[r2SCAN+rVV10] AsH3 on clean monoclinic HfO2(001), molecular adsorption, coverage 0.95 nm⁻² (remark: not checked against measurements; the surface is metastable, as it has a lower form): adsorption energy (negative if bound) = -0.82 eV
[ωB97M-V//r2SCAN+rVV10] GaMe3 adsorbed on Si(111), with one F on each top Si atom, molecular adsorption, coverage 0.87 nm⁻² (remark: not checked against measurements; an idealized termination): adsorption energy (negative if bound) = -0.35 eV
[RPBE] PH3 adsorbed on bare ZrN(100), coverage 0.73 per nm², intact (remark: the same calculation in r2SCAN+rVV10 missed its lab check; the program warned about an electronic state): adsorption energy (negative if bound) = -0.26 eV
[optB88-vdW//rev-vdW-DF2] Ru(chd)(CO)3 adsorbed on Ru(10-15) precovered with 11.8 H per nm², 1.69 nm² cell, chd: 1,3-cyclohexadiene (remark: the same calculation in rev-vdW-DF2 missed its lab check on clean surfaces; an adsorbed state may be short-lived): adsorption energy (negative if bound) = -2.13 eV